DFT results

formula & symmetry & case & functional & remark & result & measured \\
\hline
sapphire (alumina) & - & ruthenium on the aluminum site & DD-RSH-CAM & a charge may not be stable; the carriers may be the host's own & highest stable charge 3 e & - \\
cubic aluminum & Fm3̄m & tensile axis ∥ [111], all other σ_ij = 0 & DFT-r2SCAN & past the first instability in r2SCAN & distance between the Al-Al neighbours that the load stretches most (at 17.5% tensile strain) 3.135 Å; distance between the Al-Al neighbours that the load stretches most (at 20% tensile strain) 3.183 Å; distance between the Al-Al neighbours that the load stretches most (at 22.5% tensile strain) 3.232 Å; distance between the Al-Al neighbours that the load stretches most (at 25% tensile strain) 3.281 Å; distance between the Al-Al neighbours that the load stretches most (at 27.5% tensile strain) 3.330 Å; distance between the Al-Al neighbours that the load stretches most (at 30% tensile strain) 3.380 Å & - \\
CH₃CH(CH₃)CH₂CH(CH₃)CH₃* on Ru(101̄1) & - & - & optB88-vdW//rev-vdW-DF2 & the same calculation in rev-vdW-DF2 missed its lab check on binding energies & harmonic free energy of adsorption at 10 Pa (200 °C) 0.32 eV; harmonic free energy of adsorption at 10 Pa (300 °C) 0.58 eV; harmonic free energy of adsorption at 10 Pa (400 °C) 0.83 eV & - \\
amorphous InGaZnO4 (cooled at 3 K/ps) & - & O atom (bonded to 1 In and 2 Ga; 3.12 Å from the defect) at an O vacancy (charge 0; the missing O was bonded to 1 In and 2 Ga; nearest metals Ga at 1.7 Å, In at 1.9 Å, Ga at 2.4 Å, In at 3.3 Å and Ga at 3.4 Å) & HSE06 on r²SCAN geometries & such values missed their lab check; a learned potential made the glass & quadrupole coupling C_Q of ¹⁷O 5.78 MHz & - \\
an isolated pair of neutral B and Cu atoms & - & lowest electronic state found, the interaction energy over the bare nuclei's repulsion & scalar-relativistic r²SCAN & not checked against measurements & screening function (0.1 Å apart) 0.490; screening function (0.125 Å apart) 0.426; screening function (0.15 Å apart) 0.372; screening function (0.2 Å apart) 0.282; screening function (0.25 Å apart) 0.216; screening function (0.3 Å apart) 0.170 & - \\
cleavage of chlorine from surface-bound AlH(CH₃)₂Cl, with AlH(CH₃)₂ and Cl both staying adsorbed, on θ-CuAl₂(001) terminated by aluminum & - & - & r²SCAN+rVV10//rev-vdW-DF2 & this method puts whole depositions too far uphill; an adsorbate has partly split & reaction energy (each species adsorbed separately) 0.12 eV & - \\
Al₀.₂₅Ga₀.₇₅N(0001) with an overlayer of Al₂O₃ & - & Al atom (bonded to 3 N at 1.81 to 1.82 Å; 2.4 Å from the defect's centre; 5.9 Å into the Al0.25Ga0.75N from the interface at the Ga face (0001) of Al0.25Ga0.75N) at an N vacancy (charge +3; 6.1 Å into the Al0.25Ga0.75N from the interface at the N face (000-1) of Al0.25Ga0.75N) in a stack & HSE06 ΔSCF & atoms' shifts narrowly missed their lab check; one small model of the interface; the glass has partly ordered; the frozen core made Al's shifts 12% off in test molecules & core-level Al 2p binding-energy shift (relative to the mean line inside the Al0.25Ga0.75N without the defect) 1.90 eV & - \\
cubic rhodium & Fm3̄m & - & DFT-PBEsol & - & cohesive energy 6.68 eV/atom & cohesive energy = 133 kcal/mol (298 K) \\
SiC & F-43m & intrinsic stacking fault on (111), under 2% compressive biaxial strain in the plane & HSE06 on r²SCAN geometries & not checked against measurements & fault energy -11.9 mJ/m² & - \\
product complex for the gas-phase silylation reaction WOF₄ + SiH₄ → WO(SiH₃)F₃ + HF & - & spin singlet & PBE0-D3(BJ)//ωB97X-D3(BJ) & not checked against measurements & enthalpy at 298 K relative to the separated reactants 94.6 kJ/mol & - \\
precursor complex in the gas-phase ligand metathesis of AlH(CH₃)₂ with AlI₃ giving Al(CH₃)₂I and AlHI₂ & - & spin singlet & ωB97X-D3(BJ) & - & Al-H distance (bond that the reaction forms) 3.93 Å; Al-H Mayer bond order (bond that the reaction forms) 0.00 & - \\
BuOH adsorbed on β-Si3N4(0001) with 6.0 NH2 and 6.0 NH per nm² & - & associative (non-dissociative) adsorption at 0.67 nm⁻² & rev-vdW-DF2//r²SCAN+rVV10 & not checked against measurements & adsorption energy (negative if bound) -0.62 eV & - \\
2H-tungsten diselenide & P6₃/mmc & hydrogen interstitial next to phosphorus on the selenium site, 2H polytype, at the measured lattice, charge 0, atom: Se with 3 W at 2.52 to 2.53 Å, 4.5 Å from the defect & r²SCAN ΔSCF & such values missed their lab check, which had only other elements & core-level Se 3d binding-energy shift (relative to the perfect crystal) -0.04 eV; initial-state part of the Se 3d shift (relative to the perfect crystal) -0.04 eV; final-state (screening) part of the Se 3d shift (relative to the perfect crystal) 0.00 eV & - \\
loss of one H atom from adsorbed CNC(CH₃)NC to the Co/Si-terminated CoSi(100) surface, leaving CNC(CH₂)NC* and H* & - & - & optB88-vdW//rev-vdW-DF2 & the same calculation in rev-vdW-DF2 missed its lab check & activation barrier from the adsorbed reactant 1.08 eV & - \\
gaseous Ge(allyl)2 & - & name: bis(allyl)germanium & ωB97M-V without VV10//ωB97X-D3(BJ) & - & dipole moment 0.70 D & - \\
manganese-doped Hf₀.₅Zr₀.₅O₂, monoclinic P21/c polymorph, 9.38% cation-site substitution, 4.69% of O sites vacant as compensation & - & zero stress, one Zr₁₅Hf₁₄Mn₃O₆₁ special quasirandom structure (SQS) & r²SCAN+rVV10 & - & density 7.508 g/cm³; effective polar phonon frequency 342 cm-1 & - \\
free film of rock salt (Fm-3m) AlN & - & bare, from bulk and surface energies alone & PBEsol on r²SCAN+rVV10 geometries & the same calculation in r2SCAN+rVV10 missed its lab check; rough under about 2 nm & thickness below which it is more stable than the wurtzite (P63mc) phase (at that phase's density) 1.1 nm & - \\
reaction Co(acac)2(g) + 2 SiH4(g) → CoSi2(s) + CH3CHCHC(CH3)O(g) + CH3CCH(g) + HCHO(g) + CO(g) + 3 H2(g) + H2O(g) & - & acac: acetylacetonate & optB88-vdW//rev-vdW-DF2 & this method missed its lab check, putting depositions too far uphill & electronic reaction energy 2.54 eV; reaction free energy with each gas at 1 bar (200 °C) -1.26 eV; reaction free energy with each gas at 1 bar (300 °C) -1.99 eV; reaction free energy with each gas at 1 bar (400 °C) -2.73 eV & - \\
regular Si-O bond near the interface of HfO2/SiO2 on Si0.75Ge0.25(001) strained to Si & - & 0.5 Å into the amorphous SiO2 from interface 1, the upper (001) face of Si0.75Ge0.25 against SiO2, total charge 0, reaction: Si-O + NH3 → Si-NH2 + H-O & HISS & one path at one site in one model; may include a change elsewhere in the stack; the products have a lower arrangement; not checked against measurements & energy of the final state relative to the neutral site alone and NH3 in the gas 0.62 eV & - \\
MoOF₄(a) + AlH₂(a) → MoOF₃(a) + AlH₂F(a) on a Mo(110) surface & - & - & optB88-vdW//rev-vdW-DF2 & this method puts whole depositions too far uphill & reaction energy (each species adsorbed separately) -1.38 eV & - \\
gas-phase dissociative electron attachment e⁻ + Ni(EtCp)H → Ni(EtCp) + H⁻ & - & - & r²SCAN-D4//ωB97X-D3(BJ) & not checked against measurements & thermochemical threshold energy at 0 K 2.52 eV & - \\
the aqueous equilibrium [AsO2(OH)2]⁻ + H2O2 ⇌ [AsO2(HO2)(OH)]⁻ + H2O & - & ligand, in any protonation state: peroxide & LC-ωPBE-D3(BJ)/SMD//B3LYP-D4 with no outer waters & not checked against measurements, and ωB97M-V/SMD's mean absolute error on binding constants is 8.1 log units & log10 of the equilibrium constant at 25 °C -2.5 & - \\
HfO₂ in the polar orthorhombic Pca2_1 phase & - & (111)-oriented film, ε = -1% (biaxial), monodomain, x1 along the long cell axis, x3 along P referenced to fluorite & DFT (LDA) & not checked against measurements & piezoelectric constant e33 -1.64 C/m²; piezoelectric constant e31 -1.11 C/m²; piezoelectric constant e32 -1.39 C/m²; piezoelectric constant e15 -0.12 C/m²; piezoelectric constant e24 0.72 C/m² & - \\
Al(Me-amd)(CH3) adsorbed on Ni(111) & - & Me-amd: N,N'-dimethylacetamidinate & rev-vdW-DF2 & - & net Bader charge on the adsorbate 0.40 e; work function change on adsorption (one adsorbate per 0.85 nm²) -1.32 eV; highest harmonic wavenumber of the adsorbate 3039 cm-1 & - \\
an isolated pair of neutral P and Ti atoms & - & lowest electronic state found, spin-unrestricted & scalar-relativistic r²SCAN & - & net number of unpaired spins (0.15 Å apart) 1; net number of unpaired spins (0.2 Å apart) 1; net number of unpaired spins (0.25 Å apart) 1; net number of unpaired spins (0.3 Å apart) 3; net number of unpaired spins (0.35 Å apart) 3; net number of unpaired spins (0.4 Å apart) 1 & - \\
t-phase HfO₂ (space group P42/nmc) with 6.25 cation% Gd and 6.25 cation% Nb & - & zero stress, one Hf₂₈Gd₂Nb₂O₆₄ special quasirandom structure (SQS) & r²SCAN+rVV10 & this method missed its lab check; the tetragonal cell is distorted, and is tetragonal only on average & energy relative to the polar Pca21 phase 47.6 meV per formula unit & - \\
gas-phase dissociation Ga(OiPr)2 → Ga(OiPr) + OiPr & - & - & ωB97M-V//ωB97X-D3(BJ) & not checked against measurements & bond dissociation energy at 0 K 1.51 eV & - \\
polar orthorhombic (Pca21) Hf0.5Zr0.5O2 with Ca on 6.25% of the cation sites and compensating vacancies on 3.12% of the O sites & - & (111) film at +2% biaxial strain, one quasi-random Hf15Zr15Ca2O62 cell, single domain, axis 1 the long one and 3 along the polarization as counted from fluorite & r²SCAN+rVV10 & not checked against measurements & piezoelectric constant d33,f of a clamped film (along its normal) 3.43 pm/V & - \\
WO3 & P21/c & Hf on W's site, with the pure elements as reservoirs & r²SCAN with HSE06 band edges & not checked against measurements & formation energy with Fermi level in mid gap -0.49 eV; most stable charge with Fermi level in mid gap -2 e & - \\
clean TiN(100) surface & - & reaction EtSH → SEt* + H* (by S-H scission, with the H going to the surface's N; EtSH = ethanethiol), A = 1.16 nm² per cell & r²SCAN+rVV10 & - & H-N distance at the transition state (a bond that the reaction forms) 1.44 Å; S-H distance at the transition state (a bond that the reaction breaks) 1.55 Å; lower bound on the transition state's imaginary frequency 794 cm-1 & - \\
zinc-blende AlAs & F-43m & interstitial H, charge -1, no free-carrier scattering, 1e20 defects/cm³ & PBEsol (partly with r²SCAN force constants) + T-matrix and Boltzmann transport & the same calculation in r2SCAN missed its lab check on dopants that give free carriers; the defect's scattering is probably a little low & lattice thermal conductivity at 300 K (free paths limited by boundaries to 20 nm) 6.08 W/(m K); lattice thermal conductivity at 300 K (free paths limited by boundaries to 100 nm) 12.1 W/(m K); lattice thermal conductivity at 300 K (free paths limited by boundaries to 1000 nm) 21.2 W/(m K) & - \\
the gas-phase ion-pair formation e⁻ + CHFI → CFI⁺ + H⁻ + e⁻ & - & - & PBE0-D3(BJ)//ωB97X-D3(BJ) & not checked against measurements & thermochemical threshold energy at 0 K 12.04 eV & - \\